BiLaO2Se [Cmcm, orthorhombic] was studied in r²SCAN+rVV10, where its net magnetic moment μ equals 0.00 μ_B/atom.
Within r²SCAN+rVV10, MgKP [P4/nmm, tetragonal] is found to have an εs of 10.0.
ZrHCl [R-3m, rhombohedral] was studied in r2SCAN, where its logarithmically averaged phonon energy ħω_log equals 13.1 meV, its defect-free London length λL with the r2SCAN functional equals 76 nm, its ξ_clean (r²SCAN) equals 137 nm, its spread of SC gap Δ(k) over the FS, r2SCAN equals 63 % and its λ⟨ω²⟩ (r2SCAN) equals 319 meV².
Within r²SCAN, of the electrons alone, at long wavelengths, Hg2Sb3I [C2/c, monoclinic] is found to have a birefringence Δn of 0.331 and a refractive index of 3.775.